First-principles data

Q: What does one-shot HSE06 on r2SCAN+rVV10 orbitals and geometries give for a free-standing (110) film of 5 cation layers cut from polar orthorhombic (Pmn21) HfO2 (indexed on a 3.4 × 5.1 × 3.8 Å cell, with 2 × (O replaced by 2 F) on each face per 47 Å² cell) (remark: not checked against measurements; the k-mesh can miss a band edge)?
A: The electron affinity from the bulk CBM, averaged over both surfaces is 3.90 eV.

Task: estimate the r2SCAN+rVV10 result for a free-standing (001) film of 6 cation layers cut from θ (C2/m) Al2O3 (indexed on a 11.8 × 2.9 × 5.6 Å cell, 2×1 cell, with 3 HF taken up on each face per 34 Å² cell) (remark: not checked against measurements; some molecules are loosely bound and turn easily; sensitive to the arrangement of H; the k-mesh can miss a band edge).
Answer: electron affinity from the bulk CBM, averaged over both surfaces 2.95 eV